initially bare (10-10)-oriented AlN after a surface uptake of 3.2 × 10¹⁴ HCl/cm², removal of one surface atom as NH3(g), 0.93 nm² cell
functional: HSE06//r2SCAN+rVV10
remark: not checked against measurements; an upper bound
lowest removal energy found among the sites, with any ligands supplied by the surface: 5.77 eV

InGaZnO4 in the amorphous phase, Zn atom (with a share of the trapped electrons; neighbours O at 2.03, 2.03 and 2.30 Å; nearest metal Ga at 2.55 Å; 5.51 Å from the defect) at interstitial H (charge -1; as a hydroxyl; nearest metals Zn at 2.5 Å, Zn at 2.5 Å, Ga at 2.7 Å, In at 2.9 Å and Ga at 3.0 Å)
functional: r2SCAN ΔSCF
remark: not checked against measurements; a learned potential made the glass; it may ionize in a larger cell; metals trap two of the electrons, and in HSE06 such forms are almost never as stable as charge +1; without the cell's charged background, about 0.2 eV higher per unit of positive charge
Zn 2p BE shift vs. mean Zn BE of the defect-free film: -0.27 eV